According to ωB97M-V//ωB97X-D3(BJ), the reactant complex of the gas-phase oxidative addition Rh(EtCp)(CO) + H2S → RhH(EtCp)(SH)(CO) (singlet) (remark: not checked against measurements) has a H_rel (298 K, separated reactants as zero) of -122.5 kJ mol⁻¹.